[HSE12s] Sn3CGe2 [I-4m2]: calculated band gap Eg = 0.00 eV
[DFT-PBEsol] orthorhombic Al₃P₂As [No. 21], at a pressure of 1.5 GPa: calculated band gap Eg = 1.18 eV
[DD-PBE0+SOC] trigonal AcHgO₆I [No. 149]: calculated band gap Eg = 3.89 eV
[HSE12s] hexagonal Mg₂RuSn [No. 194], at the lattice parameters of Mg₂RuGa: calculated band gap Eg = 0.00 eV
[DD-r²SCANH] BiN [C2/m]: calculated band gap Eg = 1.17 eV
[DFT-HSE06] tetragonal Pt₃AuZn₂ [No. 123]: calculated band gap Eg = 0.00 eV
[DFT-r2SCAN] trigonal CsSrInBr₆ [No. 149], at the lattice parameters of CsSrInCl₆: calculated band gap Eg = 3.50 eV
[DFT-HSE06] wurtzite CdSe, -1% (10-10) biaxial strain: calculated band gap Eg = 1.54 eV [experiment: unstrained CdSe (P63mc): band gap = 1.7 eV (300 K)]
[r²SCAN+SOC] AgGeSeS2 [C2/m], +3% biaxial strain in the (001) plane: calculated band gap Eg = 0.00 eV
[DFT-HSE06] trigonal Ga₂Al₄P₃Sb₃ [No. 156], at the lattice parameters of Ga₂Al₄P₃As₃: calculated band gap Eg = 0.46 eV
[DFT-HSE06] cubic Ti₃W [No. 223]: calculated band gap Eg = 0.00 eV
[DFT-HSE06] orthorhombic Ti₂NbMoSi₄ [No. 25]: calculated band gap Eg = 0.00 eV